Calculated properties

crystal, space group, system, functional, remark, result
TiMg2Y3S8, "R-3m, rhombohedral", "(10-11)-oriented surface, outermost layer a half-occupied layer of Y, subsurface Mg", r2SCAN meta-GGA, -, E_surf 0.78 J m-2
MgCdSeS, R3m, "(11-20) surface, ending in MgCdSeS over MgCdSeS", r²SCAN+rVV10, -, "surface relaxation Δz of the outer Cd atoms (relative to the slab center, outward positive) -0.35 Å; surface relaxation Δz of the outer Se atoms (relative to the slab center, outward positive) 0.41 Å; surface relaxation Δz of the outer S atoms (relative to the slab center, outward positive) -0.15 Å; surface relaxation Δz of the outer Mg atoms (relative to the slab center, outward positive) -0.56 Å"
double perovskite TaNdSr2O6, -, "point defect V_{O}, 4e Wyckoff site, (x, y, z) = (0.18, 0.04, 0.27)", r²SCAN with HSE06 band edges, further charges may be stable, PL band width W(300 K) for hole capture by the +1 state 0.64 eV
monoclinic zirconium dioxide, -, Ga_{Zr}-La_{Zr} pair, r2SCAN meta-GGA, -, "E_rel (lowest found at r = 4.56 Å, q = -2, zero at the nearest pair) 0.44 eV"
gold, -, "(110)-oriented surface, outermost layer a half-occupied layer of Au, subsurface Au", r2SCAN meta-GGA, -, mean tensile surface stress (τ11 + τ22)/2 1.7 N/m
beta-sodium hydrogen sulfate, -, "point defect V_{H}^{0}, H-rich conditions", r2SCAN meta-GGA, -, ΔEf 2.74 eV
rutile tin dioxide, "P42/mnm, tetragonal", Ga_{Sn}-N_{O} pair, r2SCAN meta-GGA, -, "Eb ((Ga_{Sn}–N_{O})^{-} formed from Ga_{Sn}^{-} + N_{O}^{0}, > 0 is attractive) 0.11 eV"
RaCl4, "C2/m, monoclinic", -, r²SCAN+rVV10, -, energy above the hull (EAH) 30 meV atom⁻¹; cohesion energy 3.22 eV/atom; mass per unit volume 4.41 g cm⁻³; ΔEf with SOC -1.833 eV/atom
AuCuBa3, "C2/m, monoclinic", -, r²SCAN+rVV10, -, net spin magnetic moment including spin–orbit interaction 0.20 μB per formula unit
MgP2, "P43212, tetragonal", "point defect V_{P}, 8b position, fractional coordinates 0.02, 0.02, 0.63, optimal growth conditions for forming the defect", r²SCAN with HSE06 band edges, -, energy of formation for net charge +1 with the electron chemical potential at the VBM 1.08 eV; energy of formation for net charge 0 with the electron chemical potential at the VBM 2.21 eV; energy of formation for net charge -1 with the electron chemical potential at the VBM 3.48 eV
normal spinel magnesium orthotitanate, -, point defect H_{i}, HSE06 hybrid DFT, further charges may be stable, (+/-) defect level above the top of the valence band 4.41 eV; (+/-) defect level below the bottom of the conduction band 1.89 eV
TiS2, R-3m, Nb on Ti's site, r²SCAN+rVV10 with HSE06 band edges, -, (+/0) defect level above the top of the valence band 0.59 eV; (+/0) defect level below the bottom of the conduction band 0.06 eV